Computed values

| Formula | Space group | Functional | Result | measured |
|---|---|---|---|---|
| RhNiGe₄ | P4/mmm | r2SCAN | D_calc 7.79 g/cm3; decomposition energy ΔE_d (compound minus competing phases) 71 meV atom⁻¹; cohesive energy of the solid 4.47 eV per atom; DOS at the Fermi level 0.34 per eV per atom | - |
| Cd₃TeO₆ | R3̄ | r2SCAN | D_calc 6.89 g/cm3; decomposition energy ΔE_d (compound minus competing phases) -60 meV atom⁻¹; cohesive energy of the solid 3.56 eV per atom | - |
| tetragonal zircon BiVO4 | I41/amd | r2SCAN | D_calc 6.26 g/cm3; decomposition energy ΔE_d (compound minus competing phases) -65 meV atom⁻¹; cohesive energy of the solid 5.15 eV per atom | density 6.25 g/cm³ (dreyerite, X-ray) |
| AgSnSe2 | I41/amd | r²SCAN+rVV10 | D_calc 7.02 g/cm3; decomposition energy ΔE_d (compound minus competing phases) 25 meV atom⁻¹; cohesive energy of the solid 3.34 eV per atom; DOS at the Fermi level 0.36 per eV per atom | AgSnSe2 (cubic, Fm-3m): density 6.98 g/cm³ (X-ray density) |
| SrLi₂SiO₄ | P3₁21 | r2SCAN | D_calc 3.56 g/cm3; decomposition energy ΔE_d (compound minus competing phases) -20 meV atom⁻¹; cohesive energy of the solid 5.52 eV per atom | - |
| InCdAsS | Pmn2₁ | r2SCAN | D_calc 5.15 g/cm3; decomposition energy ΔE_d (compound minus competing phases) 19 meV atom⁻¹; cohesive energy of the solid 2.90 eV per atom | - |
| Pd₃LaH₆ | R3 | vdW-DF-cx | D_calc 7.90 g/cm3; decomposition energy ΔE_d (compound minus competing phases) 44 meV atom⁻¹; DOS at the Fermi level 0.15 per eV per atom | - |
| YAlC | Cmcm | r2SCAN | D_calc 4.32 g/cm3; decomposition energy ΔE_d (compound minus competing phases) 5 meV atom⁻¹; cohesive energy of the solid 5.62 eV per atom; DOS at the Fermi level 0.12 per eV per atom | - |
| AgVOF4 | P21/c | r²SCAN+rVV10 | D_calc 4.90 g/cm3; decomposition energy ΔE_d (compound minus competing phases) -78 meV atom⁻¹; cohesive energy of the solid 4.56 eV per atom | - |
| clinopyroxene CrNaGe₂O₆ | - | r²SCAN+U | D_calc 4.59 g/cm3; decomposition energy ΔE_d (compound minus competing phases) -6 meV atom⁻¹ | - |
| NaNO₂ | Imm2 | r2SCAN | D_calc 2.21 g/cm3; decomposition energy ΔE_d (compound minus competing phases) 29 meV atom⁻¹; cohesive energy of the solid 3.82 eV per atom | density 2.17 g/cm³ |
| NiZr₄Ge | P4/mcc | r2SCAN | D_calc 7.10 g/cm3; decomposition energy ΔE_d (compound minus competing phases) 44 meV atom⁻¹; cohesive energy of the solid 5.73 eV per atom; DOS at the Fermi level 0.86 per eV per atom | - |